Within PBEsol, Al3GaP2AsSb in Pmm2 (remark: doubtful) is found to have a static permittivity of 13.
Within LDA, ZnHgSe2 in Cm is found to have a calculated band gap of 0.0 eV.
MgBeSe2 in I-42d was studied in DD-RSH-CAM, where its calculated band gap equals 4.2 eV.
Within WC, TaAu2 in P6/mmm is found to have a density of states within about 0.2 eV of the Fermi level of 0.324 states/eV per atom and a mean Fermi velocity of 6.291 10⁵ m/s.
Within PET-OMat-S (machine-learned potential), ZrHf2CN2 in Imm2 is found to have a shear modulus (Hill average) of 153.3 GPa, a Young's modulus (Hill average) of 378.8 GPa, a Poisson's ratio (Hill average) of 0.235, a longitudinal speed of sound in a polycrystal of 6.307 km/s, a transverse speed of sound in a polycrystal of 3.710 km/s and an elastic Debye temperature of 532.8 K.
Within PET-OMat-S (machine-learned potential), MnFe7N2 in I4/mmm (remark: not the ground state) is found to have an energy of formation of -0.1 eV per atom.
Within vdW-DF3-opt1, TiNbCN in I-4m2 is found to have a calculated band gap of 0.0 eV.
Within TM, ZrWSSe3 in P3m1 is found to have a density of states within about 0.2 eV of the Fermi level of 0.310 states/eV per atom.